crystal; system; theory; As–O(phosphoryl) bond length [angstrom]; shortest As=O distance [angstrom]; longest As=O bond length [angstrom]; As–O(hydroxo) bond length [angstrom]
[AsO₂(HPO₄)(OH)]2- (solvent: water); "tetrahedral, singlet, ligand bound by 1 phosphoryl O, protonated at phosphoryl O; ligand, in any protonation state: phosphate"; B3LYP-D4/C-PCM with no outer waters; 1.814; 1.646; 1.668; 1.772